According to r2SCAN+rVV10, the reaction Ru(tmm)(CO)3 → C7H5O3Ru* + H* (by C-H scission; Ru(tmm)(CO)3 = tricarbonyl(trimethylenemethane)ruthenium) at a full inhibitor layer of ethanol (bound by EtOH → C2H5O* + ½ H2; 5.7 per nm²), less one molecule per cell, on clean Ru(0001) (1.57 nm² cell) (remark: the inhibitors move aside, over an unknown barrier) has a reacting C-H distance at the transition state of 1.58 Å, a reacting H-Ru distance at the transition state of 1.66 Å and a reacting C-Ru distance at the transition state of 2.18 Å. At the r2SCAN+rVV10 level, the reaction SiH2(NEt2)2 → C8H21N2Si* + H* (by C-H scission; SiH2(NEt2)2 = bis(diethylamino)silane) at a full inhibitor layer of butanethiol (bound by BuSH → C4H9S* + ½ H2; 5.9 per nm²), less one molecule per cell, on bare Mo(110) (1.54 nm² cell) (remark: an unconfirmed saddle) shows a reacting C-H distance at the transition state of 1.50 Å, a reacting H-Mo distance at the transition state of 1.91 Å and a reacting C-Mo distance at the transition state of 2.50 Å. According to r2SCAN+rVV10, the reaction Ru(EtCp)2 → C14H17Ru* + H* (by C-H scission; Ru(EtCp)2 = bis(ethylcyclopentadienyl)ruthenium) at a full inhibitor layer of aniline (bound by aniline → C6H6N* + ½ H2; 5.4 per nm²), less one molecule per cell, on clean Cu(111) (1.48 nm² cell) has a reacting C-H distance at the transition state of 1.86 Å, a reacting H-Cu distance at the transition state of 1.93 Å and a reacting C-Cu distance at the transition state of 2.21 Å. According to r2SCAN+rVV10, the reaction Zr(NMe2)4 → C8H23N4Zr* + H* (by C-H scission; Zr(NMe2)4 = tetrakis(dimethylamido)zirconium) at a full inhibitor layer of acetylacetone (enol) (bound by Hacac → C5H7O2* + ½ H2; 2.7 per nm²), less one molecule per cell, on clean W(110) (1.48 nm² cell) has a reacting C-H distance at the transition state of 1.42 Å, a reacting H-W distance at the transition state of 1.83 Å and a reacting C-W distance at the transition state of 2.49 Å.